First-principles data

Formula  Space group  Method  Result
SrCd3O4  Pm-3m  DFT-PBE  vL (polycrystal) 5.046 km/s; shear sound speed (polycrystalline) 2.701 km/s; θD from the mean sound velocity 368.1 K
Ir2Sb  Fm-3m  DFT-PBEsol  ρ 15.53 g/cc; ⟨dNN⟩ 2.600 Å; cell length a 6.004 Å; mean distance d_avg of the 8 nearest atoms from the Sb site 2.600 Å